{"formula": "CaIrSi3", "sg": "I4mm", "xc": "r2SCAN, at 300 K with vibrations", "r2SCAN volume at 300 K including vibrational effects [Å3/atom]": 17.50}
{"formula": "CaPbZrTiO6", "sg": "P21", "xc": "r2SCANh", "heat of formation [eV/atom]": -3.05}